Calculations on nickel aluminum silicide (NiAlSi$_{2}$) in P3m1 with r2SCAN+rVV10 yield an atomic volume of 15.3 Å³ per atom.